* OH-terminated amorphous Al₂O₃ (7.2 OH nm⁻²), reaction O-[C4H12NSi]* + AlMe2(OiPr) → O-AlMe(OiPr)* + [C4H12NSi]Me (AlMe2(OiPr) = isopropoxodimethylaluminium) at a full inhibitor layer of bis(dimethylamino)dimethylsilane (bound by SiMe2(NMe2)2 + H* → SiC4H12N* + C2H7N; 1.8 per nm²), 1.11 nm² cell, gas at 10 Pa: transition-state theory on r²SCAN+rVV10 (remark: not checked against measurements; one patch of a glass that a learned potential made; the slab has a lower form; with estimated vibrations) log10 of the site-normalised net rate (s⁻¹) at 150 °C, parallel reactions not considered -19.3, log10 of the site-normalised net rate (s⁻¹) at 250 °C, parallel reactions not considered -13.2, log10 of the site-normalised net rate (s⁻¹) at 350 °C, parallel reactions not considered -10.4